HSE06 with spin–orbit coupling gives holes in the valence band of Tl3BSe3 (space group No. 11) a thermoelectric power (TEP) at 300 K with doping of 1e+18 per cubic centimetre of 467 μV/K, a thermoelectric power (TEP) at 300 K with doping of 1e+19 per cubic centimetre of 271 μV/K, a thermoelectric power (TEP) at 300 K with doping of 1e+20 per cubic centimetre of 98 μV/K and a thermoelectric power (TEP) at 300 K with doping of 1e+21 per cubic centimetre of 28 μV/K.
r2SCAN with spin–orbit coupling predicts that electrons in Ba2TeSe2 (space group I4/mmm) has a thermoelectric power (TEP) at 300 K with doping of 1e+18 per cubic centimetre of -478 μV/K, a thermoelectric power (TEP) at 300 K with doping of 1e+19 per cubic centimetre of -285 μV/K, a thermoelectric power (TEP) at 300 K with doping of 1e+20 per cubic centimetre of -126 μV/K and a thermoelectric power (TEP) at 300 K with doping of 1e+21 per cubic centimetre of -37 μV/K.
HSE06 with spin–orbit coupling predicts that holes in the valence band of Ca2AsPO7 (space group No. 8) has a thermoelectric power (TEP) at 300 K with doping of 1e+18 per cubic centimetre of 681 μV/K, a thermoelectric power (TEP) at 300 K with doping of 1e+19 per cubic centimetre of 483 μV/K, a thermoelectric power (TEP) at 300 K with doping of 1e+20 per cubic centimetre of 287 μV/K and a thermoelectric power (TEP) at 300 K with doping of 1e+21 per cubic centimetre of 111 μV/K.
r2SCAN with spin–orbit coupling predicts that holes in the valence band of Zr2Pd2InBi (space group No. 122) (remark: The undoped crystal's own electrons and holes change the coefficient by 10 μV/K or more up to 10¹⁹ per cm³ at 600 K and up to 10²⁰ at 900 K, and the second set's often at heavier doping and lower temperature too. Those values, of which some even have their sign reversed, hang on the gap, and on giving electrons and holes the same relaxation time. HSE06 gives these bands a gap of 0.56 eV) has a thermoelectric power (TEP) at 300 K with doping of 1e+18 per cubic centimetre of 589 μV/K, a thermoelectric power (TEP) at 300 K with doping of 1e+19 per cubic centimetre of 392 μV/K, a thermoelectric power (TEP) at 300 K with doping of 1e+20 per cubic centimetre of 205 μV/K and a thermoelectric power (TEP) at 300 K with doping of 1e+21 per cubic centimetre of 69 μV/K.
HSE06 with spin–orbit coupling gives holes in the valence band of Bi3AsSe3 (space group No. 11) a thermoelectric power (TEP) at 300 K with doping of 1e+18 per cubic centimetre of 110 μV/K, a thermoelectric power (TEP) at 300 K with doping of 1e+19 per cubic centimetre of 156 μV/K, a thermoelectric power (TEP) at 300 K with doping of 1e+20 per cubic centimetre of 72 μV/K and a thermoelectric power (TEP) at 300 K with doping of 1e+21 per cubic centimetre of 36 μV/K.
r2SCAN with spin–orbit coupling gives conduction electrons in RbY2CuS4 (space group No. 63) a thermoelectric power (TEP) at 300 K with doping of 1e+18 per cubic centimetre of -482 μV/K, a thermoelectric power (TEP) at 300 K with doping of 1e+19 per cubic centimetre of -287 μV/K, a thermoelectric power (TEP) at 300 K with doping of 1e+20 per cubic centimetre of -118 μV/K and a thermoelectric power (TEP) at 300 K with doping of 1e+21 per cubic centimetre of -26 μV/K.
HSE06 with spin–orbit coupling gives conduction electrons in CsPO2F2 (space group No. 62) a thermoelectric power (TEP) at 300 K with doping of 1e+18 per cubic centimetre of -405 μV/K, a thermoelectric power (TEP) at 300 K with doping of 1e+19 per cubic centimetre of -214 μV/K and a thermoelectric power (TEP) at 300 K with doping of 1e+20 per cubic centimetre of -70 μV/K.
r2SCAN with spin–orbit coupling predicts that conduction electrons in AgMgRhF6 (space group No. 163) (remark: The electrons are so heavy that they may hop rather than move in bands, which the calculation assumes) has a thermoelectric power (TEP) at 300 K with doping of 1e+18 per cubic centimetre of -786 μV/K, a thermoelectric power (TEP) at 300 K with doping of 1e+19 per cubic centimetre of -588 μV/K, a thermoelectric power (TEP) at 300 K with doping of 1e+20 per cubic centimetre of -389 μV/K and a thermoelectric power (TEP) at 300 K with doping of 1e+21 per cubic centimetre of -192 μV/K.
HSE06 with spin–orbit coupling gives conduction electrons in Cu2HgSiSe2S2 (space group No. 5) a thermoelectric power (TEP) at 300 K with doping of 1e+18 per cubic centimetre of -263 μV/K, a thermoelectric power (TEP) at 300 K with doping of 1e+19 per cubic centimetre of -103 μV/K and a thermoelectric power (TEP) at 300 K with doping of 1e+20 per cubic centimetre of -32 μV/K.
HSE06 with spin–orbit coupling predicts that electrons in TiO(SO4) (space group C2/c) has a thermoelectric power (TEP) at 300 K with doping of 1e+18 per cubic centimetre of -629 μV/K, a thermoelectric power (TEP) at 300 K with doping of 1e+19 per cubic centimetre of -432 μV/K, a thermoelectric power (TEP) at 300 K with doping of 1e+20 per cubic centimetre of -250 μV/K and a thermoelectric power (TEP) at 300 K with doping of 1e+21 per cubic centimetre of -127 μV/K.
HSE06 with spin–orbit coupling gives holes in the valence band of Ba2Zn2Sb2O (space group No. 194) a thermoelectric power (TEP) at 300 K with doping of 1e+18 per cubic centimetre of 292 μV/K, a thermoelectric power (TEP) at 300 K with doping of 1e+19 per cubic centimetre of 129 μV/K and a thermoelectric power (TEP) at 300 K with doping of 1e+20 per cubic centimetre of 60 μV/K.
r2SCAN with spin–orbit coupling gives holes in the valence band of YbGa2 (space group No. 194) (remark: The undoped crystal's own electrons and holes change the coefficient by 10 μV/K or more up to 10²¹ per cm³ at 300 K, up to 10²¹ at 600 K and up to 10²¹ at 900 K, and the second set's often at heavier doping and lower temperature too. Those values, of which some even have their sign reversed, hang on the overlap, and on giving electrons and holes the same relaxation time. r2SCAN can close a real gap) a thermoelectric power (TEP) at 300 K with doping of 1e+18 per cubic centimetre of -59 μV/K, a thermoelectric power (TEP) at 300 K with doping of 1e+19 per cubic centimetre of -59 μV/K, a thermoelectric power (TEP) at 300 K with doping of 1e+20 per cubic centimetre of -60 μV/K and a thermoelectric power (TEP) at 300 K with doping of 1e+21 per cubic centimetre of -68 μV/K.